Simulation summary

[scalar-relativistic PBE0] osmium–gold neutral-atom pair in isolation, lowest potential curve found, separated-atom asymptote set to zero (remark: not checked against measurements; lacks spin-orbit coupling, which matters here): interaction energy (1.2 Å apart) = 125.4 eV, interaction energy (1.3 Å apart) = 79.40 eV, interaction energy (1.4 Å apart) = 50.42 eV, interaction energy (1.5 Å apart) = 31.88 eV, interaction energy (1.6 Å apart) = 19.83 eV, interaction energy (1.8 Å apart) = 6.869 eV